crystal, symmetry, method, remark, result
hexagonal NbSi₂, "P6₂22, No. 180", DFT-r2SCAN, not checked against measurements, bulk ballistic G/A along [11-2-3] (T = 300 K) 0.368 ×10¹⁵ S/m²
trigonal Pt₂Al₃, "P-3m1, No. 164", PBEsol on rescaled r2SCAN geometries, not checked against measurements, bulk ballistic G/A along [2-1-10] (T = 300 K) 0.485 ×10¹⁵ S/m²
Ni2Al3, P-3m1, DFT-r2SCAN, not checked against measurements, bulk ballistic G/A along [10-10] (T = 300 K) 0.575 ×10¹⁵ S/m²
HfSi2, Cmcm, RPBE on rescaled r2SCAN geometries, not checked against measurements, bulk ballistic G/A along [1-10] (T = 300 K) 0.250 ×10¹⁵ S/m²